Simulation summary

Within r2SCAN, I_i diffusion in tungsten (Im-3m) (at the highest saddle for diffusion in three dimensions, I next to 8 W, host W displaced off the lattice sites) is found to have a minimum I-W distance of 2.34 Å, an I offset from the closest perfect-lattice W position (a vacancy) of 1.63 Å and a jump length λ of the iodine atom of 1.05 Å.